Simulation summary

Q: What does RPBE//rev-vdW-DF2 give for SiBr2I on the Si-terminated (021) facet of TiSi2 in the C49 structure (axis convention a < c < b) (remark: the same calculation in rev-vdW-DF2 missed its lab check; the surface itself rearranges; a bond is so stretched that an adsorbate may be little more than its pieces; some starts fell apart, so it may be short-lived)?
A: The formation energy referenced to gas-phase HBr, SiH4, HI and H2 is -1.75 eV.

Q: What does optB88-vdW//rev-vdW-DF2 give for CH2CHCCH2O* → CHCHCCH2O* + H* on Ru(10-11) (remark: the same calculation in rev-vdW-DF2 missed its lab check)?
A: The E_TS − E_IS, with the adsorbed reactant as initial state is 0.31 eV.

Task: estimate the r2SCAN+rVV10 result for the reaction [C4H9S]* + Ru(tmm)(CO)3 → [C4H9S]Ru(tmm)(CO)2* + CO (Ru(tmm)(CO)3 = tricarbonyl(trimethylenemethane)ruthenium) at a full inhibitor layer of butanethiol (bound by BuSH + OH* → C4H9S* + H2O; 3.1 per nm²), less one molecule per cell, on amorphous Ta2O5 with 4.7×10¹⁴ OH/cm² (1.27 nm² periodic slab model) (remark: not checked against measurements; an unconfirmed saddle; one patch of a glass that a learned potential made; the slab has a lower form).
Answer: apparent activation energy relative to the separated reactants 1.08 eV and activation barrier from the adsorbed state 2.06 eV

Q: What does scalar-relativistic r2SCAN give for the isolated neutral S–As diatomic system (sulfur projectile, arsenic target at rest, energies in the laboratory system, classical scattering by the repulsive branch of the lowest state identified) (remark: not checked against measurements)?
A: The S_n at 143 eV is 212 eV Å², the S_n at 428 eV is 367 eV Å², the S_n at 1428 eV is 617 eV Å² and the S_n at 4284 eV is 876 eV Å².

Q: What does r2SCAN+rVV10 give for Ru/1T-SnS2 monolayer with one upper-face S monovacancy (one Ru atom, no substrate) (transition state for permeation through the layer)?
A: The energy penalty for distorting the sheet is 3.47 eV.

Q: What does LAK on r2SCAN geometries give for an O atom (bonded to 2 In and 1 Ga; 3.91 Å from the defect) at interstitial H (charge -1; as H on metal; nearest metals In at 1.9 Å, In at 2.1 Å, In at 3.0 Å, Zn at 3.3 Å and Ga at 3.6 Å) in non-crystalline In–Ga–Zn oxide with [In]:[Ga]:[Zn] = 4:2:3 (remark: such values missed their lab check; a learned potential made the glass; usually not the lowest form at this charge)?
A: The oxygen-17 quadrupolar coupling C_Q is 4.27 MHz.

Task: estimate the r2SCAN-D4//ωB97X-D3(BJ) result for the F-loss channel forming CHF2CF2⁻ in DEA to gaseous C2HF5 (parent molecule: pentafluoroethane) (remark: not checked against measurements).
Answer: thermochemical onset at 0 K 3.85 eV

Task: estimate the ωB97M-V/SMD//B3LYP-D4 with no outer waters result for [WO2F(OH)2(H2O)]- (solvent: water) (singlet state, distorted octahedral geometry).
Answer: IAO charge on W 2.09 e, q_IAO(F ligand) -0.68 e, mean IAO partial charge per oxo oxygen -0.78 e, mean q_IAO per OH ligand -0.48 e, OH2 ligand group charge from intrinsic atomic orbital analysis 0.10 e and charge of the most positive hydrogen atom in the intrinsic atomic orbital basis 0.424 e

Task: estimate the r2SCAN result for the Si_i defect in beta-silicon nitride (μ_tot(q = -3) = 1 μB, μ_tot(q = -4) = 0 μB, q = -3 in a metastable atomic configuration) (remark: an unsure charge correction; such energies were too low in their lab check).
Answer: vertical electron photoionization energy of the defect in charge state -4 1.64 eV and vertical photoluminescence energy for hole capture at charge -4 3.35 eV

Q: What does r2SCAN+rVV10 in VASP give for pseudomorphic Zr/Mg(0001) (remark: this method missed its lab check on wetting)?
A: The E_b(1 ML) = (E_slab + N E_atom − E_ML/slab)/N is 5.16 eV and the ΔE_bury per atom (first ML beneath one substrate layer) is -0.46 eV.

Task: estimate the r2SCAN+rVV10 result for HfCl4 adsorbed on bare TiN(100) (1.16 nm² cell).
Answer: closest approach of the molecule's Hf to any surface N atom 2.02 angstrom, closest approach of the molecule's Cl to any surface Ti atom 2.61 angstrom, max. Δd/d_0 of the molecule's Hf-Cl bonds on adsorption 7 % and net Bader charge on the adsorbed molecule -0.60 e

Task: estimate the r2SCAN result for TaN in P-6m2 (remark: not checked against measurements).
Answer: bulk ballistic G/A along [1-210] (T = 300 K) 0.0358 ×10¹⁵ S/m²